Calculated properties

According to harmonic transition-state theory on r²SCAN+rVV10//rev-vdW-DF2, the reaction SiH3Cl* → SiH2Cl* + H* on Si-terminated MnP-type RhSi(011) (axes b < a < c) precovered with 4.4 PF3 per nm² (periodic surface cell of 1.58 square nanometres) (remark: the same calculation in rev-vdW-DF2 missed its lab check on clean surfaces' barriers; an adsorbed state may be short-lived) has a log10 of the forward rate constant in s⁻¹ (200 °C) of 11.5, a log10 of the forward rate constant in s⁻¹ (300 °C) of 11.4 and a log10 of the forward rate constant in s⁻¹ (400 °C) of 11.3.

At the DD-r²SCAN level, Ti replacing Al adjacent to a H interstitial defect in AlN (N↑ − N↓ equivalent to 0 μB at q = +2 and 1 μB at q = +1, higher-lying local minimum at q = +2) (remark: one charge is never the lowest (negative U); the pair isn't bound at some charges) shows a mass-weighted displacement ΔQ between the charge states (+2/+1) of 1.26 amu^½ Å and a largest displacement of an atom between the charge states (+2/+1) of 0.11 Å.

At the LAK ΔSCF on r²SCAN geometries level, a metal with a share of the trapped electrons at an O vacancy holding one H (charge -1; with two electrons trapped on metals) in a-InGaZnO (In:Ga:Zn = 1:2:1) (remark: not checked against measurements; a learned potential made the glass; some sites may ionize in a larger cell; most sites are probably less stable than at charge +1) shows a scatter (1σ) of the core-level Zn 2p binding-energy shift (over 7 sites where that is Zn) of 0.23 eV.

According to LC-ωPBE-D3(BJ)/SMD//B3LYP-D4, the aqueous cleavage of the Si-H bond of Si-H on the dimer of a nine-atom cage cut from Si(100) and capped with H (a cluster model of silicon) by HF2⁻ with NH4⁺ (3 further explicit waters, etchant at 1 mol/L, its parts already together, associative path) (remark: this method missed its lab check; the change with temperature is unreliable) has a log10 of the Eyring rate per bond in s⁻¹ (80 °C, 1 mol/L of preassociated etchant) of -7.2.

At the r²SCAN ΔSCF on r²SCAN+rVV10 geometries level, a C atom (in C13H17HfO; bonded to H, 2 C and Hf; one of 8 alike) of reacted Hf(MeCp)2Me(OMe) (split into C13H17HfO (on O) and CH3 (on Ru)) on O(2×2)/Ru(0001) surface with hcp-site O at 1/4 ML coverage (surface coverage 0.57 nm⁻²) (remark: not checked against measurements; other products may be lower) shows an initial-state part of the C 1s shift (relative to C bonded to H, 2 C and Hf in gaseous Hf(MeCp)2Me(OMe), a mean over 8 such atoms, after adding the adsorbate-free surface's work function) of 1.46 eV.

According to DFT-PBEsol, the band of the In-O stretch of OH bonded to Ga and In (mixed with the Ga-O stretch of OH bonded to Ga and In; one mode per cell) at the reacting site after the step O-H* + AlMe3 → O-AlMe2* + CH4 on amorphous InGaZnO$_{4}$ with a surface OH density of 6.9 nm⁻² (slab model with a cell area of 1.2 nm²) (remark: such values missed their lab check in r2SCAN+rVV10; one small patch, and a learned potential made the glass; the product may have lower forms; less sure, as it couples to atoms that were held) has a harmonic wavenumber of 447 cm-1.

According to RPBE//rev-vdW-DF2, the reaction SiH3Cl* → SiH2Cl* + H* on Si-terminated tetragonal WSi2(112) precovered with 18.5 W per nm² (1.24 nm² cell) (remark: the surface itself rearranges; the layer rearranges into a higher form than its reference, and a lower one may exist; the layer is metastable; only an estimate, as no saddle converged; a reactant or product has no intact minimum) has an energy of the transition state relative to the gas-phase reactant of -1.96 eV.

At the LAK ΔSCF on r²SCAN geometries level, an O atom (neighbours Zn at 1.92 Å (which has 4 O), Zn at 1.96 Å (4 O), Zn at 2.01 Å (4 O), Ga at 2.10 Å (3 O); 3.09 Å from the defect) at an O vacancy holding one H (charge -1; as H on metal; the missing O was bonded to 2 In and 1 Ga; nearest metals Ga at 1.6 Å, In at 1.7 Å, In at 2.4 Å, Zn at 3.3 Å and Zn at 3.7 Å) in a-InGaZnO (In:Ga:Zn = 5:1:6) (remark: not checked against measurements; a learned potential made the glass; it may ionize in a larger cell; metals trap two of the electrons, and in HSE06 such forms are almost never as stable as charge +1; without the cell's charged background, about 0.2 eV higher per unit of positive charge) shows a core-level O 1s binding-energy shift (relative to its element's mean in the defect-free film) of 0.11 eV.